Computed values

Task: estimate the r2SCAN result for a Zn atom (bonded to 4 O; 3.76 Å from the defect) at an O vacancy holding one H (charge +1; as H on metal; the missing O was bonded to 3 In and 1 Ga; nearest metals In at 2.2 Å, Ga at 2.3 Å, In at 2.3 Å, In at 2.7 Å and Ga at 3.6 Å) in InGaZnO4 in the amorphous phase (remark: such values missed their lab check; a learned potential made the glass; the sign means little, as η is near 1).
Answer: ⁶⁷Zn NQCC (C_Q) 23.4 MHz and η_Q 0.96